First-principles data

Q: What does r2SCAN with HSE06 band edges give for V(Zn) in tetragonal zinc orthotitanate (site 4a at 0 0.24 0)?
A: The unpaired-electron count n_unp at a net charge of +3 is 1, the unpaired-electron count n_unp at a net charge of +2 is 2, the unpaired-electron count n_unp at a net charge of +1 is 1, the unpaired-electron count n_unp at a net charge of 0 is 0.00 and the unpaired-electron count n_unp at a net charge of -2 is 0.00.

Q: What does r2SCAN+rVV10 with HSE06 band edges give for Cl on O's site in C14H11LiO4 (P-1) (site 2i at 0.34 0.28 0.1)?
A: The unpaired-electron count n_unp at a net charge of +1 is 0.00, the unpaired-electron count n_unp at a net charge of 0 is 1 and the unpaired-electron count n_unp at a net charge of -1 is 0.00.